With CCSD(T) at the basis limit, we obtain for the (H3C)3Si-OH molecule a Si-O bond energy of 5.689 eV, a reaction energy with an F atom of -1.291 eV and a reaction energy with a CF radical of -2.317 eV.

With r2SCAN, we obtain for P_Si at the a-Ti0.33Si0.67/Si contact (plane 3, site 1, 4 Si neighbours, sample 2) a volume added by the dopant of 0.793 Å³, an energy left once the dopant is taken out of 0.0020 eV and a volume change left once the dopant is taken out, in size of 0.63 Å³.

With r²SCAN (PySCF), we obtain for the insertion channel of the AlCl + H3Si-Cl reaction a reaction energy of -154.09 kJ/mol.

With PET-MAD (a learned potential), we obtain for a Σ7 (123) boundary in iridium with chlorine replacing the host atom at its smallest-volume site a segregation energy per defect of -1.51 eV, a boundary energy of 0.55 J/m² and an excess volume of 0.937 Å.

Calculations on O/Ru(1 ML)/Pt(111) (3 L O2 dosed at 350 K) with the mean of r²SCAN and BEEF-vdW yield an adsorption energy of the last O atoms of -2.62 eV and a mean O adsorption energy of -3.02 eV.

With r2SCAN, we obtain for the Ru (10-12) GB with V_Ru (loose site) a segregation energy per defect of -0.393 eV, a boundary energy of 3.254 J/m² and an excess volume of 0.901 Å.

Calculations on the (110) twist grain boundary (Σ = 3) of Cu with its lattice site of large atomic volume left vacant with r2SCAN yield a segregation energy per defect of -0.0948 eV, a boundary energy of 1.461 J/m², an excess volume of 0.512 Å and a specific resistance of 0.258 fΩ m².

With r²SCAN (VASP, unrelaxed, k points: 4), we obtain for As_Si at the a-Ti0.50Si0.50/Si contact (plane 4, site 1, 4 Si neighbours, sample 14) a segregation energy from the bulk of -0.3 eV and a shift of the electron barrier of -0.499 eV.

Calculations on a Σ17(410) Cu GB (variant 2) with C_i in void 2 with r²SCAN (our DFT code, on a learned potential's structure, mesh ang: 32) yield a segregation energy per defect of -0.58 eV.

Calculations on In_Si at the a-Ti0.50Si0.50/Si contact (plane 5, site 3, 4 Si neighbours, sample 8) with r²SCAN (VASP, relaxed, k points: 4, spin orbit: False) yield a segregation energy from the bulk of -0.25 eV, a shift of the electron barrier of 0.461 eV and a volume added by the dopant of 8.11 Å³.

With r2SCAN, we obtain for a (11-23) grain boundary in Ru with C in hole 2 and its roomy atom taken out and O for its tight atom a segregation energy per defect of -1.48 eV, a boundary energy of 0.92 J/m², an excess volume of 1.09 Å and a specific resistance of 0.988 fΩ m².

With r²SCAN (CP2K, on a learned potential's structure), we obtain for Si migration along O-Si⁴⁺-O at a rough Si(001)/SiO2 interface (around site 22, Si-O-Si angles 145° and 130°) a formation energy relative to the atom in crystalline Si of 4.63 eV.

With r²SCAN (our DFT code, four layers), we obtain for oxygen on a monolayer of Pd on Ru(0001) at +0.8% strain a O adsorption energy from 1/2 to 1 ML of 0.97 eV.

With HSE06 + spin-orbit coupling, we obtain for S replacing Si in atomic layer 5 of the interface between amorphous Ti0.50(Si,Ge)0.50 and Si0.5Ge0.5 (site 3, coordinated to 1 Ge and 3 Si, wide sample 3) a segregation energy from the bulk of -0.87 eV and a shift of the electron barrier of -0.673 eV.

With HSE06 (VASP, unrelaxed, k points: 2), we obtain for P for Si in plane 2 (site 2, with 4 Si as neighbours) at a contact of amorphous Ni0.50Si0.50 on Si, sample 2 a segregation energy from the bulk of -0.75 eV and a shift of the electron barrier of -0.554 eV.

Calculations on the Ru (21-30) GB + O interstitial (site #1) with r²SCAN (our DFT code, on a learned potential's structure, mesh ang: 32) yield a segregation energy per defect of -2.18 eV and a boundary energy of 0.81 J/m².

With the mean of r²SCAN and BEEF-vdW, we obtain for oxygen adsorbed on Rh(111) strained by -2.5% a O adsorption energy at 1/4 ML of -1.89 eV, a O adsorption energy from 1/4 to 1/2 ML of -1.42 eV, a O adsorption energy from 1/2 to 1 ML of -0.18 eV, a change in work function at 1/4 ML of 0.71 eV, a upright O vibration at 1/4 ML of 504 cm⁻¹ and an energy of swapping the top two layers under oxygen of 0.00 eV/atom.

With PET-MAD (a learned potential), we obtain for a (10-11) grain boundary in Ru with C at interstitial sites 1 and 3 a segregation energy per defect of -0.24 eV, a boundary energy of -0.18 J/m² and an excess volume of 1.01 Å.

Calculations on Cu Σ7(123) GB + O_Cu (roomy site) + vacancy (tight site) with r²SCAN (our DFT code, on a learned potential's structure, cutoff ev: 550, lead ang: 30, mesh ang: 32, transmission mesh ang: 130) yield a specific resistance of 0.736 fΩ m².

With LDA (VASP, on a learned potential's structure, mesh ang: 32), we obtain for a Σ27(115) grain boundary in Rh with S for its roomy atom a segregation energy per defect of -0.73 eV and a boundary energy of 0.95 J/m².

With HSE06 + spin-orbit coupling, we obtain for B for Si in plane 3 (site 1, with 4 Si as neighbours) at a contact of amorphous Co0.50Si0.50 on Si, sample 3 a segregation energy from the bulk of -0.45 eV and a shift of the electron barrier of 0.620 eV.

Calculations on a Σ7(123) molybdenum grain boundary with co-segregated interstitial oxygen (site 1) and interstitial carbon (site 3) with r2SCAN yield an excess volume of 0.759 Å and a specific resistance of 1.587 fΩ m².

With r²SCAN (CP2K, relaxed, arrangements: 3, mesh: 1, test path: True), we obtain for oxygen diffusion via Si⁰–Si²⁺–O in Si(001)/SiO2 interface model B (entry 35, d(Si–Si) = 2.42 Å, ∠Si–O–Si = 145°) for charge q = +1 a migration barrier of 6.41 eV.

Calculations on the boron dopant replacing silicon at site 5 of atomic plane 2 (coordinated by 4 Si) at the interface between silicon and amorphous Ti0.50Si0.50, wide sample 6 with HSE06 + spin-orbit coupling yield a segregation energy from the bulk of -0.98 eV and a shift of the electron barrier of 0.184 eV.